With DFT (PBE), we obtain for monoclinic MoN2W (Cc) ((001)-plane biaxial strain: -3%, cell clamped out of plane) a DOS within ~0.4 eV of EF of 0.394 states/eV per atom, a strain energy of 47.22 meV atom⁻¹ and a mean in-plane stress σ∥ (positive = tensile) of -26.46 GPa.